Simulation summary

[PBEsol ΔSCF on HSE06 geometries] SiO2 on (1-100)-oriented GaN, Si atom (bonded to 4 O at 1.57 to 1.82 Å; 2.7 Å from the defect's centre; 5.3 Å into the amorphous SiO2 from the interface) at an O vacancy (charge +2; 4.3 Å into the amorphous SiO2 from the interface) in a stack (remark: atoms' shifts narrowly missed their lab check; one small model of the interface; the frozen core made Si's shifts 12% too large in test molecules; not converged with the cell's size): core-level Si 2p binding-energy shift (relative to the same atom without the defect) = 2.18 eV, initial-state part of the Si 2p shift (relative to the same atom without the defect) = 2.25 eV
[rev-vdW-DF2] bond scission in adsorbed SiH3OCH(CH3)2 yielding SiH2OCH(CH3)2* + H* on the Si/Ti-terminated (131) plane of the C54 polymorph of TiSi2 (Miller indices for a < b < c) (remark: this method missed its lab check): activation barrier from the adsorbed reactant = 0.00 eV, energy of the transition state relative to the gas-phase reactant = -1.92 eV
[r2SCAN] amorphous In-Ga oxide (In:Ga = 1:5), Ga atom (bonded to 4 O at 1.82 to 1.91 Å), defect-free, quenched sample 6 (remark: such values missed their lab check; a learned potential made the glass): quadrupole coupling C_Q of ⁷¹Ga = -10.0 MHz, field-gradient asymmetry η = 0.84
[harmonic transition-state theory on rev-vdW-DF2] SiI3* → SiI2* + I* on δ-Ni2Si(100) (b < a < c), Ni-terminated, 13.4 Si nm⁻² precoverage, slab area 1.05 × 10⁻¹⁴ cm² per cell (remark: this method missed its lab check on clean surfaces' barriers; the surface itself rearranges): log10 of the forward rate constant in s⁻¹ (200 °C) = 7.8, log10 of the forward rate constant in s⁻¹ (300 °C) = 8.7, log10 of the forward rate constant in s⁻¹ (400 °C) = 9.3, log10 of the backward rate constant in s⁻¹ (300 °C, per site at unit coverages) = 4.1
[r2SCAN on HSE06 geometries] wurtzite GaN (P63mc), interstitial Au, charge +2, spin 1/2, about Cs symmetry, nucleus: Ga with 4 N at 1.89 to 1.93 Å, 1.89 Å from the atom with the most spin, mean of 2 alike (remark: the isotropic part lacks core polarization; in a test radical the isotropic part was over 25% off the all-electron value): isotropic ⁶⁹Ga hyperfine coupling a = -78.4 MHz, axial ⁶⁹Ga hyperfine coupling b (A∥ = a + 2b) = 1.27 MHz
[RPBE//r2SCAN+rVV10] 4H-SiC(000-1):H (one H per top C atom) following adsorption of 2.0 HF per square nanometre, reaction HF(g) → HF(surface, split or whole), periodic surface cell, 0.98 nm² in area (remark: r2SCAN+rVV10 missed its lab check on metals; a rebuilt layer, which a real surface needn't reach; on the hexagonally stacked one of this polytype's two terraces): mean reaction energy (from zero up to this coverage) = -0.53 eV, mean reaction energy (from 1.0 per nm² up to this coverage) = -0.51 eV
[HSE06] sapphire (aluminium oxide), platinum substituting for aluminum (PtAl), overall spin moment 1 μB when the defect charge is -2, 0 μB when it is -3 (remark: one charge is never the lowest (negative U); such values missed their lab check): emission width at 0 K (hole capture at charge -3) = 0.61 eV
[harmonic transition-state theory on RPBE//rev-vdW-DF2] SiH2Cl2* dissociation into SiHCl2* and H* on Si-terminated TaSi2(10-12) with 9.2 preadsorbed Cl atoms per nm², slab area 1.53 × 10⁻¹⁴ cm² per cell (remark: the surface itself rearranges; the layer rearranges into a lower form than its reference; it may split as it lands; the layer has a lower arrangement that the search missed; the barrier may be too high, as the path starts above the reactants' lowest state; counts from the reactant's rearranged layer; the top may be too high, as its layer is in a higher form than the reactant's; may include a further rebuilding of the surface; the layer is metastable; the reactant is unbound in this method, so this means little): log10 of the forward rate constant in s⁻¹ (200 °C) = -22.8, log10 of the forward rate constant in s⁻¹ (300 °C) = -16.8, log10 of the forward rate constant in s⁻¹ (400 °C) = -12.5
[r2SCAN+rVV10//rev-vdW-DF2] dissociation of adsorbed (CH3)3CNH2 into CH3C(CH2)(CH3)NH2* and H* on Ru(0001) bearing 1.3 hexafluoroacetylacetonate per nm², 1.59 nm² cell, hfac: hexafluoroacetylacetonate (remark: the same calculation in rev-vdW-DF2 missed its lab check on clean surfaces' barriers): activation barrier from the adsorbed reactant = 0.52 eV
[HSE06 on r2SCAN geometries] amorphous In-Ga-Zn oxide (In:Ga:Zn = 1:1:4), Zn atom (with a share of the trapped electrons; neighbours O at 2.03, 2.06 and 2.06 Å; nearest metal Zn at 2.45 Å; 2.31 Å from the defect) at interstitial H (charge -1; as a hydroxyl; nearest metals Zn at 2.3 Å, Zn at 2.5 Å, Zn at 2.5 Å, Zn at 2.6 Å and Zn at 2.9 Å) (remark: such values missed their lab check; a learned potential made the glass; metals trap two of the electrons, and in HSE06 such forms are almost never as stable as charge +1; includes a lasting rearrangement of the glass): quadrupole coupling C_Q of ⁶⁷Zn = -14.6 MHz, field-gradient asymmetry η = 0.24
[RPBE] Cu4 cluster adsorbed on clean IrO2(110), lowest-energy structure found, unreacted with the surface (remark: the same calculation in r2SCAN+rVV10 missed its lab check; may include a change of the surface itself; the thin slab distorts): binding energy per atom against isolated adatoms (positive if bound) = 0.38 eV, energy to detach one atom as an isolated adatom = 0.74 eV
[PBEsol] amorphous SiO2 with 4.1 OH per nm², band of the Hf-O stretch of OH bonded to Hf (one mode per cell) at the reacting site after the step (O)2Hf(NEtMe)2* + H2O → (O)2Hf(NEtMe)(OH)* + HNEtMe (earlier: Hf(NEtMe)4 binds at O-H and loses NEtMe as HNEtMe, then the grafted group loses NEtMe as HNEtMe to another O-H), 1.5 nm² cell (remark: not checked against measurements; one small patch, and a learned potential made the glass; the product may have lower forms; less sure, as it couples to atoms that were held; rough, from few k-points): infrared intensity (per cell, summed over both in-plane directions) = 10 km/mol